Computed values

## amorphous In-Ga-Zn-O (In:Ga:Zn = 4:1:1), Ga atom (with a share of the trapped electrons; neighbours O at 1.94, 1.95, 1.97 and 2.19 Å; nearest metal In at 2.81 Å; 1.69 Å from the defect) at an O vacancy with one H 2.6 Å away (charge -1; as H on metal; the missing O was bonded to 3 In and 1 Zn; the metals nearest to the vacant site are Ga at 1.7 Å, In at 1.7 Å, In at 2.5 Å, In at 2.9 Å and Zn at 3.2 Å)
HSE06 ΔSCF on r²SCAN geometries results
remark: not checked against measurements; a learned potential made the glass; metals trap two of the electrons, and in HSE06 such forms are almost never as stable as charge +1; without the cell's charged background, about 0.2 eV higher per unit of positive charge
Ga 2p core-level shift (CLS) from the mean Ga binding energy in the pristine film: -0.44 eV

## AsGa, Te_As, charge +1, atom: Ga with 3 As at 2.43 Å and 1 Te at 2.68 Å, 2.7 Å from the defect
PBEsol ΔSCF on r²SCAN geometries results
remark: such values missed their lab check, which had only other elements; one k-point can split like atoms by about 0.3 eV
ΔE_B(Ga 2p) relative to the perfect crystal: 0.43 eV

## amorphous oxide of Ga and Zn in the atomic ratio 5:1, Ga atom (with a share of the trapped electrons; neighbours O at 1.86, 1.89 and 1.96 Å; nearest metal Ga at 2.49 Å; 1.52 Å from the defect) at an O vacancy (charge 0; the missing O was bonded to 3 Ga; nearest metals Ga at 1.5 Å, Ga at 1.7 Å, Ga at 2.4 Å, Ga at 3.1 Å and Ga at 3.4 Å)
r²SCAN ΔSCF results
remark: not checked against measurements; a learned potential made the glass
Ga 2p core-level shift (CLS) from the mean Ga binding energy in the pristine film: -0.36 eV

## amorphous In-Ga-Zn-O (In:Ga:Zn = 1:1:2), Ga atom (with a share of the trapped electrons; neighbours O at 1.88, 1.91 and 1.92 Å; nearest metal Zn at 2.58 Å; 1.63 Å from the defect) at an O vacancy with one H 2.2 Å away (charge -1; as H on metal; the missing O was bonded to 2 Ga and 1 Zn; the metals nearest to the vacant site are Ga at 1.6 Å, Zn at 1.7 Å, Ga at 2.7 Å, Zn at 3.1 Å and Zn at 3.2 Å)
r²SCAN ΔSCF results
remark: not checked against measurements; a learned potential made the glass; metals trap two of the electrons, and in HSE06 such forms are almost never as stable as charge +1; includes a lasting rearrangement of the glass; without the cell's charged background, about 0.2 eV higher per unit of positive charge
Ga 2p core-level shift (CLS) from the mean Ga binding energy in the pristine film: -0.55 eV

## coherent epitaxial film of Al0.25Ga0.75N on the (0001) surface of GaN, Ga atom (bonded to 3 N at 1.96 to 2.00 Å; 1.9 Å from the defect's centre; 3.5 Å into the Al0.25Ga0.75N from the interface at the N face (000-1) of GaN) at an N vacancy (charge 0; spin moment 1 μB; 4.1 Å into the Al0.25Ga0.75N from the interface at the N face (000-1) of GaN) in a stack
r²SCAN ΔSCF on HSE06 geometries results
remark: atoms' shifts narrowly missed their lab check; one small model of the interface; the alloy is an ordered stand-in; the mean of any spin-split line; includes this model's interface dipole
shift in the gallium 2p core-electron binding energy from its mean inside the pristine GaN: -0.24 eV

## amorphous oxide of Ga and Zn in the atomic ratio 1:1, Ga atom (neighbours O at 1.79, 1.84, 1.85 and 1.90 Å; nearest metal Ga at 3.08 Å; 2.46 Å from the defect) at interstitial H (charge +1; as a hydroxyl; nearest metals Ga at 2.4 Å, Ga at 2.5 Å, Zn at 2.8 Å, Zn at 2.8 Å and Ga at 3.0 Å)
HSE06 ΔSCF on r²SCAN geometries results
remark: not checked against measurements; a learned potential made the glass; without the cell's charged background, about 0.2 eV higher per unit of positive charge
Ga 2p core-level shift (CLS) from the mean Ga binding energy in the pristine film: 0.28 eV

## amorphous oxide of Ga and Zn in the atomic ratio 2:1, Ga atom (with a share of the trapped electrons; neighbours O at 1.84, 1.92 and 1.99 Å; nearest metal Ga at 2.52 Å; 3.95 Å from the defect) at interstitial H (charge -1; as a hydroxyl; nearest metals Ga at 2.4 Å, Ga at 2.5 Å, Ga at 2.6 Å, Ga at 2.8 Å and Zn at 3.0 Å)
r²SCAN ΔSCF results
remark: not checked against measurements; a learned potential made the glass; metals trap two of the electrons; includes a lasting rearrangement of the glass; without the cell's charged background, about 0.2 eV higher per unit of positive charge
Ga 2p core-level shift (CLS) from the mean Ga binding energy in the pristine film: -0.27 eV

## amorphous In-Ga-Zn oxide (In:Ga:Zn = 3:2:1), Ga atom (with a share of the trapped electrons; neighbours O at 1.92, 1.94 and 1.96 Å; nearest metal In at 2.70 Å; 2.84 Å from the defect) at an O vacancy holding one H (charge -1; as H on metal; the missing O was bonded to 1 In and 2 Ga; nearest metals Ga at 1.8 Å, In at 2.4 Å, Ga at 2.8 Å, In at 3.4 Å and Ga at 3.5 Å)
LAK ΔSCF on r²SCAN geometries results
remark: not checked against measurements; a learned potential made the glass; it may ionize in a larger cell; metals trap two of the electrons, and in HSE06 such forms are almost never as stable as charge +1; without the cell's charged background, about 0.2 eV higher per unit of positive charge
Ga 2p core-level shift (CLS) from the mean Ga binding energy in the pristine film: -0.93 eV

## Al2SiO5-on-GaN heterostructure with (0001) substrate orientation, Ga atom (bonded to 1 O at 1.89 Å and 3 N at 1.93 to 1.95 Å; bonded to the added O; 0.9 Å into the GaN from the interface at the Ga face (0001) of GaN) at a Ga dangling bond (backed by three N) with added OH (charge 0; 0.2 Å into the amorphous Al2SiO5 from the interface at the Ga face (0001) of GaN) in a stack
r²SCAN ΔSCF on HSE06 geometries results
remark: atoms' shifts narrowly missed their lab check; one small model of the interface
shift in the gallium 2p core-electron binding energy from its mean inside the pristine GaN: 0.45 eV

## AlN, Ga_Al–Zr_Al, charge +1, atom: Ga with 4 N at 1.93 to 1.97 Å, part of the defect
HSE06 ΔSCF on r²SCAN geometries results
remark: such values missed their lab check, which had only other elements
Ga 2p core-level binding energy shift relative to substitutional Ga on the Al site in charge state 0: 0.56 eV

## amorphous In-Ga-Zn oxide (In:Ga:Zn = 1:2:1), Ga atom (with a share of the trapped electrons; neighbours O at 1.90, 1.98 and 2.07 Å; nearest metal Zn at 2.58 Å; 1.57 Å from the defect) at an O vacancy holding one H (charge -1; as H on metal; the missing O was bonded to 1 In, 1 Ga and 1 Zn; nearest metals Ga at 1.6 Å, Zn at 1.7 Å, In at 2.5 Å, Zn at 3.2 Å and Ga at 3.2 Å)
r²SCAN ΔSCF results
remark: not checked against measurements; a learned potential made the glass; metals trap two of the electrons, and in HSE06 such forms are almost never as stable as charge +1; without the cell's charged background, about 0.2 eV higher per unit of positive charge
Ga 2p core-level shift (CLS) from the mean Ga binding energy in the pristine film: -0.51 eV

## GaN, Zn_Ga–V_N, charge 0, atom: Ga with 3 N at 1.95 to 1.96 Å, 1.9 Å from the defect
HSE06 ΔSCF on r²SCAN geometries results
remark: such values missed their lab check, which had only other elements
ΔE_B(Ga 2p) relative to the perfect crystal: 0.27 eV

## amorphous In-Ga-Zn-O (In:Ga:Zn = 2:3:1), Ga atom (with a share of the trapped electrons; neighbours O at 1.96, 1.96 and 1.99 Å; nearest metal Zn at 2.32 Å; 2.84 Å from the defect) at interstitial H (charge -1; as a hydroxyl; nearest metals In at 2.6 Å, Ga at 2.8 Å, In at 2.9 Å, Ga at 3.0 Å and In at 3.1 Å)
r²SCAN ΔSCF results
remark: not checked against measurements; a learned potential made the glass; metals trap two of the electrons, and in HSE06 such forms are almost never as stable as charge +1; includes a lasting rearrangement of the glass; without the cell's charged background, about 0.2 eV higher per unit of positive charge
Ga 2p core-level shift (CLS) from the mean Ga binding energy in the pristine film: -0.54 eV

## amorphous In-Ga-Zn-O (In:Ga:Zn = 3:1:1), metal with a share of the trapped electrons at an O vacancy (charge 0)
LAK ΔSCF on r²SCAN geometries results
remark: not checked against measurements; a learned potential made the glass; some sites may ionize in a larger cell; some sites include a lasting rearrangement of the glass
average Ga 2p binding energy shift for 11 sites occupied by Ga, with respect to the Ga average in the defect-free film: -0.27 eV
minimum Ga 2p core-level shift (CLS) across 11 Ga sites, referenced to the mean Ga binding energy in the defect-free film: -0.69 eV
E_b(Ga 2p, highest of 11 Ga sites) − E_b(Ga 2p, defect-free film mean): 0.42 eV
intersite spread in the chemical shift of the Ga 2p photoelectron binding energy (1σ, restricted to the 11 sites where that atom is Ga): 0.35 eV
mean Ga 2p binding energy of the 7 sites bound to 3 O minus that of all Ga atoms in the defect-free film: -0.43 eV
mean Ga 2p binding energy of the 4 sites bound to 4 O minus that of all Ga atoms in the defect-free film: -0.01 eV

## amorphous oxide of In and Ga in the atomic ratio 1:2, Ga atom (neighbours O at 1.87, 1.92, 2.13 and 2.18 Å; H at 1.55 Å; nearest metal Ga at 2.87 Å; 1.55 Å from the defect) at an O vacancy holding one H (charge +1; as H on metal; the missing O was bonded to 2 In and 1 Ga; nearest metals Ga at 1.9 Å, In at 2.7 Å, Ga at 3.0 Å, Ga at 3.2 Å and In at 3.2 Å)
LAK ΔSCF on r²SCAN geometries results
remark: not checked against measurements; a learned potential made the glass; without the cell's charged background, about 0.2 eV higher per unit of positive charge
Ga 2p core-level shift (CLS) from the mean Ga binding energy in the pristine film: 0.16 eV

## amorphous oxide of Ga and Zn in the atomic ratio 1:2, Ga atom (neighbours O at 1.81, 1.84, 1.89 and 1.96 Å; nearest metal Zn at 2.78 Å; 2.93 Å from the defect) at interstitial H (charge +1; as a hydroxyl; nearest metals Ga at 2.4 Å, Zn at 2.5 Å, Zn at 2.6 Å, Zn at 2.8 Å and Ga at 2.9 Å)
LAK ΔSCF on r²SCAN geometries results
remark: not checked against measurements; a learned potential made the glass; includes a lasting rearrangement of the glass; without the cell's charged background, about 0.2 eV higher per unit of positive charge
Ga 2p core-level shift (CLS) from the mean Ga binding energy in the pristine film: 0.49 eV